Computed values

DFT (r2SCAN) predicts that Ca(BF4)2 (C2/c) has an electrons per atom (filled shells, B 2p) of 0.8, a band centre from the valence band top (filled shells, B 2p) of -4.05 eV, an electrons per atom (filled shells, F 2p) of 5.6 and a band centre from the valence band top (filled shells, F 2p) of -1.79 eV. GW (G0W0 from r2SCAN) gives monoclinic TeSe2O6 (P21/c, No. 14) a calculated least direct gap of 3.45 eV, a quasiparticle weight at valence top of 0.76, a quasiparticle weight at conduction bottom of 0.80, a calculated band gap with spin-orbit coupling of 3.19 eV and a calculated least direct gap with spin-orbit coupling of 3.32 eV. DFT (r2SCAN) gives Pd4Pt5Cu (P4/mmm) a formation energy of -0.06 eV/atom. r2SCAN+rVV10 shifted to the HSE06 gap gives tetragonal ordered Mg0.5Hg0.5Se (I-42d, No. 122) a refractive index at long wavelengths of 2.51, an electronic permittivity of 6.32, a refractive index at 589 nm of 2.81, a birefringence at long wavelengths of 0.016, a birefringence at 589 nm of 0.036 and an onset of direct absorption at 1 per μm of 1.74 eV. DFT (r2SCAN) predicts that Li2AcReN4 (Pmn21) has an electron density of states mass of 5.7 m_e, an effective density of conduction states at 300 K of 3.4e+20 per cm³, a distance to the next conduction band of 0.00 eV, a hole mass of 1.4 m_e, a hole density of states mass of 2.0 m_e and an effective density of valence states at 300 K of 7.2e+19 per cm³. DFT (r2SCAN) predicts that Ti2In2C (R-3m) has a states at the Fermi level of 0.41 per eV per atom. DFT (r2SCAN) gives LaPd6Au5 (Immm) an absorption of a small sphere in water (400 to 700 nm) of 16 μm²/μm³ and an absorption of a small sphere in water (700 to 1350 nm) of 5.6 μm²/μm³. DFT (r2SCAN) predicts that hexagonal GaSc4C2As (P-6m2, No. 187) has a nearest neighbours (Sc–C) of 2.28 Å, a nearest neighbours (Sc–As) of 2.85 Å and a nearest neighbours (Sc–Ga) of 3.07 Å. DFT (r2SCAN) gives NbFeOsAl (F-43m) a distance to the next valence band of 0.00 eV. DFT (r2SCAN) gives Y2Ru5InB2 (P4/mbm) a states at the Fermi level per eV per atom of its element (Y 4d) of 0.30, a states at the Fermi level per eV per atom of its element (Ru 4d) of 1.31, a states at the Fermi level per eV per atom of its element (In 5s) of 0.013, a states at the Fermi level per eV per atom of its element (In 5p) of 0.26 and a states at the Fermi level per eV per atom of its element (B 2p) of 0.24. DFT (r2SCAN) predicts that trigonal ordered ScMg0.5Zn1.5 (P-3m1, No. 164) has a unscreened plasma energy of free electrons of 3.54 eV, a lowest plasmon of 13.19 eV, a sunlight absorbed by an opaque piece of 42 %, a daylight through a 10 nm film of 28 %, a width of hyperbolic range of 0.00 eV and a mean interband ε2 from 800 to 2500 nm of 37. DFT (r2SCAN) predicts that Mg6Pb2Ge (Immm) has a distance to the next valence band of 0.00 eV.